DFT results

When chalcopyrite zinc silicon arsenide [I-42d] (-3.6% biaxial strain parallel to (110), zero out-of-plane strain) is calculated with DFT-r2SCAN, the E_strain is 36.41 meV atom⁻¹ and the average in-plane stress (σ_xx + σ_yy)/2 (tensile > 0) is -8.024 GPa.
When Ta2Ru intermetallic [C2/m] (+2.4% strain along [100], no Poisson relaxation) is calculated with PET-OMat-S (machine-learned potential), the E_strain is 8.343 meV atom⁻¹ and the uniaxial stress σ (positive in tension) is 6.423 GPa.
We ran PET-OMat-S (machine-learned potential) on the magnesium silver aluminum selenide MgAgAlSe3 [Cm] (uniaxial strain ∥ [010]: -1%) and found that its E_strain is 0.418 meV atom⁻¹ and its uniaxial stress σ (positive in tension) is -0.502 GPa.
We ran rVV10 on carbon dioxide-III [Cmce] (+2.25% biaxial strain parallel to (010), zero out-of-plane strain) and found that its E_strain is 0.935 meV atom⁻¹ and its average in-plane stress (σ_xx + σ_yy)/2 (tensile > 0) is 0.442 GPa.
We ran PET-MAD-S 1.6 (machine-learned potential) on Ir4SiGe [Pmn21] (+5.4% shear strain between [100] and [001]) and found that its E_strain is 13.70 meV atom⁻¹ and its shear stress is 5.778 GPa.
We ran MEAM (force field) on PdAl2 intermetallic [Fm-3m] (-1.5% biaxial strain parallel to (110)) and found that its E_strain is 2.699 meV atom⁻¹ and its average in-plane stress (σ_xx + σ_yy)/2 (tensile > 0) is -1.913 GPa.
When hcp magnesium [P63/mmc] (+2% biaxial strain parallel to (0001)) is calculated with DFT-r2SCAN (remark: doubtful: the k-mesh, or the interpolation on it, may be too coarse), the E_strain is 4.761 meV atom⁻¹ and the average in-plane stress (σ_xx + σ_yy)/2 (tensile > 0) is 1.773 GPa.
We ran rev-vdW-DF2 on the hafnium tin selenide HfSn2Se6 [R-3] (-2% biaxial strain parallel to (0001)) and found that its E_strain is 6.251 meV atom⁻¹ and its average in-plane stress (σ_xx + σ_yy)/2 (tensile > 0) is -2.067 GPa.
We ran PET-MAD-S 1.6 (machine-learned potential) on thallium lead iodide [Cmcm] (+1.2% biaxial strain parallel to (001)) and found that its E_strain is 0.990 meV atom⁻¹ and its average in-plane stress (σ_xx + σ_yy)/2 (tensile > 0) is 0.318 GPa.
We ran PET-OMat-S (machine-learned potential) on EuGe2-type barium disilicide (+1.5% biaxial strain parallel to (11-20)) and found that its E_strain is 2.996 meV atom⁻¹ and its average in-plane stress (σ_xx + σ_yy)/2 (tensile > 0) is 1.255 GPa.
When ilmenite NiTiO3 [R-3] (-1% uniaxial strain along [0001]) is calculated with rigid-ion Morse (force field), the E_strain is 0.835 meV atom⁻¹ and the uniaxial stress σ (positive in tension) is -2.543 GPa.
We ran PET-OMat-S (machine-learned potential) on MnPt2Co3 [C2/m] (-0.75% uniaxial strain along [010]) and found that its E_strain is 0.473 meV atom⁻¹ and its uniaxial stress σ (positive in tension) is -1.756 GPa.
We ran SevenNet-l3i5 (machine-learned potential) on tristrontium tungstate [C2/m] (+2% biaxial strain parallel to (010)) and found that its E_strain is 7.079 meV atom⁻¹ and its average in-plane stress (σ_xx + σ_yy)/2 (tensile > 0) is 3.543 GPa.
We ran EAM (force field) on Co2Cu5Al intermetallic [R-3m] (+1.5% strain along [0001], no Poisson relaxation) and found that its E_strain is 1.727 meV atom⁻¹ and its uniaxial stress σ (positive in tension) is 2.984 GPa.
When VAu2 intermetallic [Cmcm] (+3.6% biaxial strain parallel to (010), zero out-of-plane strain) is calculated with DFT-r2SCAN (remark: doubtful), the E_strain is 40.12 meV atom⁻¹ and the average in-plane stress (σ_xx + σ_yy)/2 (tensile > 0) is 9.440 GPa.
When the magnesium lead tin selenide MgPbSn2Se4 [P2/m] (under +1.8% shear between [100] and [010]) is calculated with SG4, the E_strain is 0.713 meV atom⁻¹ and the shear stress is 0.503 GPa.
We ran PET-OMAD-S (machine-learned potential) on the strontium bismuth tin oxide SrBi2SnO6 [R3] (-2.4% biaxial strain parallel to (10-10)) and found that its E_strain is 7.423 meV atom⁻¹ and its average in-plane stress (σ_xx + σ_yy)/2 (tensile > 0) is -1.083 GPa.
We ran rev-vdW-DF2 on Sn3HfS6Se2 [P3m1] (+3% biaxial strain parallel to (10-10)) and found that its E_strain is 9.156 meV atom⁻¹ and its average in-plane stress (σ_xx + σ_yy)/2 (tensile > 0) is 2.015 GPa.
We ran r2SCAN+D3(BJ) on the tin platinum selenide SnPt2Se6 [C2/m] (+1% strain along [010], no Poisson relaxation) and found that its E_strain is 1.018 meV atom⁻¹ and its uniaxial stress σ (positive in tension) is 1.432 GPa.
When Hg3Zn3SSe5 [P3m1] (+3.6% biaxial strain in the (0001) plane) is calculated with MACE-MPA-0 (machine-learned potential), the E_strain is 17.53 meV atom⁻¹ and the average in-plane stress (σ_xx + σ_yy)/2 (tensile > 0) is 2.816 GPa.
When CoNi3 intermetallic [P-6m2] (+1.5% biaxial strain parallel to (0001)) is calculated with MEAM (force field), the E_strain is 5.802 meV atom⁻¹ and the average in-plane stress (σ_xx + σ_yy)/2 (tensile > 0) is 5.437 GPa.
When the strontium magnesium iron oxide Sr3MgFe2O9 [P-3m1] (-1.5% biaxial strain parallel to (0001)) is calculated with MACE-MPA-0 (machine-learned potential), the E_strain is 4.161 meV atom⁻¹ and the average in-plane stress (σ_xx + σ_yy)/2 (tensile > 0) is -3.720 GPa.
When Cd2SSe [R-3m] (+3% shear strain between [1-100] and [11-20]) is calculated with SevenNet-0 (machine-learned potential), the E_strain is 1.441 meV atom⁻¹ and the shear stress is 0.691 GPa.
When Mo5Cr intermetallic [C2/m] (uniaxial strain ∥ [010]: -0.5%) is calculated with MACE-MPA-0 (machine-learned potential), the E_strain is 0.455 meV atom⁻¹ and the uniaxial stress σ (positive in tension) is -1.931 GPa.